Computed values

compound & system & method & remark & in-plane polar displacement of cations relative to anions at the film centre (magnitude) [Å] & out-of-plane polar displacement of cations relative to anions at the film centre (magnitude) [Å] \\
\hline
a free-standing (110) film of 6 cation layers cut from tetragonal (P42/nmc) ZrO2 & indexed on a 3.6 × 3.6 × 5.2 Å cell, with 2 HCl taken up on each face per 26 Å² cell & r2SCAN+rVV10 & not checked against measurements; it may have no barrier to the lower form; only metastable & 0.028 & 0.000 \\